formula; space group; system; functional; remark; result
La3Au2Sn4; C2/m; -; r²SCAN; -; "interband imaginary permittivity ε″ at 0.5 eV 31; interband imaginary permittivity ε″ at 0.75 eV 34; interband imaginary permittivity ε″ at 1 eV 28; interband imaginary permittivity ε″ at 1.25 eV 23; interband imaginary permittivity ε″ at 1.5 eV 20; interband imaginary permittivity ε″ at 2 eV 15"
Y₂CuZn₃Al₄; P4̄m2, No. 115; -; r²SCAN; -; "ε′(633 nm) 3.1; ε_2 at 633 nm 21"
HfFe₂P₂; I4/mmm, No. 139; -; r²SCAN; -; "hafnium 5d occupation number per atom 3.2; centroid of the occupied Hf 5d PDOS (E_F = 0) -3.74 eV; iron 3d occupation number per atom 7.2; centroid of the occupied Fe 3d PDOS (E_F = 0) -2.36 eV; phosphorus 3p occupation number per atom 3.5; centroid of the occupied P 3p PDOS (E_F = 0) -6.03 eV"
SmCd₂; P6/mmm, No. 191; -; r²SCAN; metallic, and in good metals electrons carry most of the heat; "B/G 1.88; longitudinal elastic wave velocity (v_l) 3.43 km/s; transverse elastic wave velocity v_t 1.91 km/s; average sound velocity 2.13 km/s; Debye temperature T_D 217 K; minimum lattice contribution to the thermal conductivity 0.47 W/mK"
Ti₃Ir₂Pt; Cmmm, No. 65; 193Ir Mössbauer spectrum; r²SCAN; -; iridium isomer shift referenced to metallic iridium 1.21 mm/s
Pd8GaAl2; Immm; -; r²SCAN; -; average interband ε₂ between 800 and 2500 nm 42
Gd4MgRh; F-43m; -; r²SCAN; -; density of states at the Fermi level 0.65 per eV per atom
SrCa₄La; P4/mmm, No. 123; -; r²SCAN; -; "plasma energy ħω_p 2.33 eV; root mean square (RMS) electron velocity on the Fermi surface 3.25 ×10⁵ m/s; ρ·λ 31.6 ×10⁻¹⁶ Ω m²; smallest intraband plasma frequency 1.50 eV; maximum plasma frequency 2.66 eV; resistivity–mean free path product along the best axis 24.9 ×10⁻¹⁶ Ω m²"
LiSr₂Pt₂Al; Ibam, No. 72; -; r²SCAN; -; "minimum Pt–Al interatomic distance 2.51 Å; minimum Li–Pt interatomic distance 2.73 Å; minimum Sr–Pt interatomic distance 3.14 Å"
LuNbO₄; P2/c, No. 13; -; r²SCAN; -; "stiffness matrix element C11 349 GPa; stiffness matrix element C12 97.8 GPa; stiffness matrix element C13 128 GPa; stiffness matrix element C22 207 GPa; stiffness matrix element C23 116 GPa; stiffness matrix element C33 315 GPa"
BaAgSn₂S₄; Cmcm, No. 63; -; r2SCAN+rVV10; -; heat of formation -0.87 eV per atom
SrGa2Ge; Pnma; -; r²SCAN; -; "gallium 4s occupation number per atom 1.2; centroid of the occupied Ga 4s PDOS (E_F = 0) -6.60 eV; gallium 4p occupation number per atom 2.4; centroid of the occupied Ga 4p PDOS (E_F = 0) -3.30 eV; germanium 4s occupation number per atom 1.4; centroid of the occupied Ge 4s PDOS (E_F = 0) -8.58 eV"
Ti₆ZnBi₂; P6̄2m, No. 189; -; r²SCAN; -; magnetization M 0.00 Bohr magnetons per atom
BaCu₂O₃; Cmmm, No. 65; -; r²SCAN; -; "stiffness matrix element C44 18.0 GPa; stiffness matrix element C55 34.6 GPa; stiffness matrix element C66 83.5 GPa"
KBiCuBr5; C2/c; -; r2SCAN+rVV10; -; "potassium 3p occupation number per atom 6.0; band center ε_3p − E_VBM of occupied K states -13.57 eV; bismuth 6s occupation number per atom 2.0; band center ε_6s − E_VBM of occupied Bi states -10.79 eV; bismuth 6p occupation number per atom 2.0; copper 3d occupation number per atom 9.8"
Cs₂SnAs₂; Ibam, No. 72; -; r2SCAN+rVV10; -; electron effective mass m* 1.00 m_e